r2SCAN+rVV10 gives a shorted capacitor of tetragonal (P4mm) PbTiO3 (001) on SrO-ended SrRuO3(001) and under Pd(001) (17 cation planes thick, ending in TiO2, cubic perovskite SrRuO3 and fcc Pd strained to fit the film, abrupt single-domain model, polarized away from the top interface, planes counted from the interface that the polarization points away from) (remark: not checked against measurements) an out-of-plane polar cation–anion displacement in cation layer 1 of 0.25 Å, an out-of-plane polar cation–anion displacement in cation layer 2 of 0.28 Å, an out-of-plane polar cation–anion displacement in cation layer 3 of 0.26 Å, an out-of-plane polar cation–anion displacement in cation layer 4 of 0.31 Å, an out-of-plane polar cation–anion displacement in cation layer 5 of 0.25 Å and an out-of-plane polar cation–anion displacement in cation layer 6 of 0.32 Å. r2SCAN+rVV10 predicts that (0001)-oriented wurtzite Al0.86Sc0.14N between shorted (111)-oriented rhodium electrodes (fcc rhodium constrained to the film's in-plane cell, ordered alloy 8 cationic layers thick with minority cations along zigzag chains, one domain, sharp interfaces, polarization directed away from the electrode next to the first layer) (remark: not checked against measurements) has an out-of-plane polar cation–anion displacement in cation layer 1 of 0.52 Å, an out-of-plane polar cation–anion displacement in cation layer 2 of 0.56 Å, an out-of-plane polar cation–anion displacement in cation layer 3 of 0.56 Å, an out-of-plane polar cation–anion displacement in cation layer 4 of 0.56 Å, an out-of-plane polar cation–anion displacement in cation layer 5 of 0.56 Å and an out-of-plane polar cation–anion displacement in cation layer 6 of 0.56 Å.